First-principles data

hafnium zirconium oxide (HfZrO4) (Pc), complex of a W atom occupying a Hf lattice site and H in an interstitial position (W_{Hf}–H_{i}), polar orthorhombic structure, Hf and Zr in alternate (001) atomic planes, charge +1, spin quantum number 1, close to C1 point symmetry by PBEsol on HSE06 geometries -> combined contribution of all hydrogen atoms to the net spin magnetisation 0.02 electrons, combined contribution of all hafnium atoms to the net spin magnetisation 0.04 electrons, combined contribution of all oxygen atoms to the net spin magnetisation 0.47 electrons, combined contribution of all tungsten atoms to the net spin magnetisation 1.39 electrons, combined contribution of all zirconium atoms to the net spin magnetisation 0.08 electrons
cubic Y2O3, complex of a N atom occupying an O lattice site and H in an interstitial position (N_{O}–H_{i}), q = +1, S = 1/2, approximately C1 symmetry by PBEsol on HSE06 geometries (remark: this charge is never the stable one) -> combined contribution of all hydrogen atoms to the net spin magnetisation 0.04 electrons, combined contribution of all nitrogen atoms to the net spin magnetisation 0.58 electrons, combined contribution of all oxygen atoms to the net spin magnetisation 0.36 electrons, combined contribution of all yttrium atoms to the net spin magnetisation 0.02 electrons
monoclinic ZrO2, complex of a Nb atom occupying a Zr lattice site and H in an interstitial position (Nb_{Zr}–H_{i}), q = +1, S = 1/2, approximately C1 symmetry by DD-PBE0 on HSE06 geometries -> combined contribution of all hydrogen atoms to the net spin magnetisation 0.02 electrons, combined contribution of all niobium atoms to the net spin magnetisation 0.75 electrons, combined contribution of all oxygen atoms to the net spin magnetisation 0.19 electrons, combined contribution of all zirconium atoms to the net spin magnetisation 0.04 electrons